Crystal; Symmetry; Method; Remark; mh* (harmonic average over directions) [m_e]
orthorhombic CdLi2GeS2Te2; Fmm2; r2SCAN meta-GGA; doubtful; 0.654
rhombohedral Sn2Pb3Se4Te; R3m; LAK; -; 0.126